With ωB97X-D3(BJ), we obtain for gaseous Zr(NCO)(NMe2)3⁺ (doublet, cation of: tris(dimethylamido)(isocyanato)zirconium) a shortest center-to-ligand Zr-N distance of 1.988 angstrom, a center-to-ligand d_max(Zr–N) of 2.233 angstrom, a smallest ∠(N–Zr–N) of 96 deg and a ∠(N–Zr–N)_max of 118 deg.